Li2MgO2 in P-3m1 | r²SCAN+rVV10 | volume: 8.4 Å³ per atom
Rb2InIrTe2S2 in R-3m | r²SCAN+rVV10 | volume: 27.2 Å³ per atom
Co₂Pt₅B₂ in P-3m1 | DFT (LDA) | volume: 12.3 Å³ per atom
Hf₄Pb₂C₃ in P-6m2 | DFT (r2SCAN) | volume: 17.0 Å³ per atom
Ca2Pd9Hg in P4/mmm | DFT (r2SCAN) | volume: 16.8 Å³ per atom
Mg17Cd12 in I-43m | DFT (r2SCAN) | volume: 22.1 Å³ per atom
HoNi₄As₂ in P4₂/mnm | DFT (r2SCAN) | volume: 13.7 Å³ per atom
TlLaO2 in R-3m | DFT (r2SCAN) | volume: 19.3 Å³ per atom
NaSc6N2 in P-3m1 | DFT (r2SCAN) | volume: 19.6 Å³ per atom
Cs₂BeI₄ in C2/m | r²SCAN+rVV10 | volume: 43.6 Å³ per atom
Ta₁₀Se₅S₁₄ in R3 | r²SCAN+rVV10 | volume: 19.6 Å³ per atom
Au₂Ta₂₁C₇S₂₈ in R3 | DFT (r2SCAN) | volume: 19.9 Å³ per atom
PbMg2O4 in Pnma | DFT (r2SCAN) | volume: 11.9 Å³ per atom
Re₄As₆S₃ in R3m | r²SCAN+rVV10 | volume: 18.6 Å³ per atom
RaCa7W7MoO32 in C2 | r²SCANh | volume: 13.5 Å³ per atom
Mg₃AsN in Imma | DFT (r2SCAN) | volume: 14.9 Å³ per atom